DFT results

compound & space group & method & result \\
\hline
B2Fe5Hf2V & #127 & r2SCAN & nearest neighbours (Fe–B) 2.09 Å; nearest neighbours (V–Fe) 2.46 Å; nearest neighbours (Hf–B) 2.52 Å \\
AgBr6CsSn & #149 & r2SCAN+rVV10 & electrons per atom (filled shells, Sn 5p) 1.9; electrons per atom (filled shells, Br 4p) 5.4; band centre from the valence band top (filled shells, Br 4p) -2.14 eV \\